First-principles data

Q: What does r²SCAN+rVV10 give for an m-ZrO2 (111) slab in vacuum (P21/c, 5 cation layers) (with 1 adsorbed NH3 per face in a 49 Å² surface unit cell) (remark: not checked against measurements)?
A: The cation-plane spacing d(1–2), numbered from the outermost plane, mean of top and bottom is 2.837 angstrom and the cation-plane spacing d(2–3), numbered from the outermost plane, mean of top and bottom is 2.846 angstrom.

Q: What does r²SCAN+rVV10 give for a free-standing (001) film of 6 cation layers cut from polar orthorhombic (Pca21) HfO2 (polar axis c, with 2 H2O taken up on each face and 1 × (H⁺ taken off on the positive face and H⁺ added on the negative face) per 26 Å² cell) (remark: not checked against measurements)?
A: The separation of cation layers 1 and 2 (layer 1 at the face with positive polarization charge) is 2.515 angstrom, the separation of cation layers 2 and 3 (layer 1 at the face with positive polarization charge) is 2.507 angstrom, the separation of cation layers 3 and 4 (layer 1 at the face with positive polarization charge) is 2.514 angstrom, the separation of cation layers 4 and 5 (layer 1 at the face with positive polarization charge) is 2.521 angstrom and the separation of cation layers 5 and 6 (layer 1 at the face with positive polarization charge) is 2.506 angstrom.

Task: estimate the r²SCAN+rVV10 result for a free-standing Hf0.5Zr0.5O2 slab (parent phase: tetragonal P42/nmc, orientation: (110), cation layers: 6) (indexed using lattice parameters 3.6, 3.6 and 5.2 Å, alternating planes of hafnium and zirconium, uptake of 1 HCl per 26 Å² cell on each face) (remark: not checked against measurements; it may have no barrier to the lower form; only metastable).
Answer: cation-plane spacing d(1–2), numbered from the outermost plane, mean of top and bottom 2.445 angstrom, cation-plane spacing d(2–3), numbered from the outermost plane, mean of top and bottom 2.596 angstrom and cation-plane spacing d(3–4), numbered from the outermost plane, mean of top and bottom 2.523 angstrom